According to LC-ωPBE-D3(BJ)/SMD//B3LYP-D4, In-N bond breaking by HF(aq) plus H₃O⁺(aq) in InN modeled as an InF₂(H₂O)-NHIn(OH)₂(H₂O) cluster (pathway with the new ligand coordinating to the metal first, 3 additional explicit waters, preformed etchant complex at 1 mol/L) (remark: this method missed its lab check; the metal has fewer neighbors than in many solids, so may react far more easily than its film; the metal may hold too few waters; ωB97M-V's barriers on metals are below measured ones; forms with a further bridge, which can be much lower, were left out) has a free energy of activation ΔG_act (25 °C, max. rise from reactants or any prior minimum) of 84.1 kJ mol⁻¹ and a log10 of the Eyring rate constant per bond (s⁻¹) at 25 °C and 1 M preassociated etchant of -1.9.
At the PBE0-D3(BJ)/SMD//B3LYP-D4 level, the aqueous oxidation of the Si-Si bond of SiH2-SiH2 in the ring SiH2(SiH2)5 (a cluster model of amorphous silicon) by H2O2 (3 more waters included explicitly, 1 mol dm⁻³ etchant, oxidation proceeds stepwise) (remark: this method missed its lab check) shows a free energy of activation ΔG_act (25 °C, max. rise from reactants or any prior minimum) of 114.6 kJ mol⁻¹ and a log10 of the reaction rate per bond in 1/s from the Eyring equation at 25 °C with 1 M etchant of -7.3.
According to PBE0-D3(BJ)/SMD//B3LYP-D4, hydrolytic Ti–N bond cleavage with H₃O⁺ in acidic aqueous solution (oxidised titanium nitride surface modelled as a Ti(OH)₃-NHTi(OH)₃ cluster) (3 extra explicit H2O, [etchant] = 1 M, hydrolysis pathway) (remark: this method missed its lab check; rough, as its top isn't a saddle; the metal has fewer neighbors than in many solids, so may react far more easily than its film; the metal may hold too few waters; ωB97M-V's barriers on metals are below measured ones; forms with a further bridge, which can be much lower, were left out) has a free energy of activation ΔG_act (25 °C, max. rise from reactants or any prior minimum) of 26.0 kJ mol⁻¹ and a log10 of the reaction rate per bond in 1/s from the Eyring equation at 25 °C with 1 M etchant of 8.2.
At the ωB97M-V/SMD//B3LYP-D4 level, the HF₂⁻-mediated cleavage of the Si–N bond in the Si-rich SiN_x cluster Si(SiH₃)₃–NHSiH₃ in aqueous solution (3 additional explicit H₂O, etchant at 1 mol L⁻¹, associative reaction path) (remark: this method missed its lab check; ωB97M-V's Si-N barriers are far below those from measured etch rates) shows a free energy of activation ΔG_act (25 °C, max. rise from reactants or any prior minimum) of 44.7 kJ mol⁻¹, a log10 of the reaction rate per bond in 1/s from the Eyring equation at 25 °C with 1 M etchant of 5.0 and a common logarithm of the per-bond second-order rate constant k_2 in L mol⁻¹ s⁻¹ (Eyring theory, 25 °C, infinite dilution) of 5.0.